Calculations on BaGeB2O6 (P1) with GGA-PBE yield a volumetric mass density of 4.63 g/cm3 and a cohesive energy of 6.02 eV per atom.
Calculations on NaCuS (P4/nmm) (no spin) with r²SCAN yield a volumetric mass density of 3.96 g/cm3 and a cohesive energy of 3.40 eV per atom.
Calculations on RuNF2 (C2221, No. 20) with r²SCAN yield a volumetric mass density of 5.41 g/cm3 and a cohesive energy of 4.28 eV per atom.
Calculations on Ta3La2K3O12 (P1, No. 1) with r²SCAN yield a volumetric mass density of 6.42 g/cm3 and a cohesive energy of 6.50 eV per atom.
Calculations on CuRbO2 (Pmmm, No. 47) with r²SCAN+rVV10 yield a volumetric mass density of 4.92 g/cm3, an energy above the convex hull of competing phases of 69 meV per atom and a cohesive energy of 3.75 eV per atom.
With r²SCAN, we obtain for MnP (P63/mmc) a volumetric mass density of 5.06 g/cm3, an energy above the convex hull of competing phases of -53 meV per atom, a cohesive energy of 3.86 eV per atom and a total density of states (TDOS) at EF of 0.52 per eV per atom. In experiments on MnP (Pnma), the density is 5.776 g/cm³ (X-ray).
Calculations on RhPSe (P213, No. 198) with r²SCAN+rVV10 yield a volumetric mass density of 7.21 g/cm3, an energy above the convex hull of competing phases of 19 meV per atom and a cohesive energy of 4.78 eV per atom. In the lab, RhPSe (P213) shows a density of 7.26 g/cm³ (pyrite type, 298 K, ordered, X-ray density).
Calculations on Ta2BSe2 (P-3m1, No. 164) with HSE06+D3 yield a volumetric mass density of 10.53 g/cm3.
Calculations on Al2SrSe4 (I422, No. 97) with r²SCAN+rVV10 yield a volumetric mass density of 4.10 g/cm3, an energy above the convex hull of competing phases of 15 meV per atom and a cohesive energy of 4.34 eV per atom.
With r²SCAN, we obtain for InAgAc2 (Fm-3m, No. 225) a volumetric mass density of 8.46 g/cm3, an energy above the convex hull of competing phases of 24 meV per atom, a cohesive energy of 3.50 eV per atom and a total density of states (TDOS) at EF of 0.61 per eV per atom.
Calculations on Ti2Ac2O7 (Cmc21, No. 36) with r²SCAN yield a volumetric mass density of 7.51 g/cm3 and a cohesive energy of 6.94 eV per atom.
Calculations on Bi3Te3BrCl2 (P31m, No. 157) with r²SCAN+D3 yield a volumetric mass density of 6.30 g/cm3 and an energy above the convex hull of competing phases of 2 meV per atom.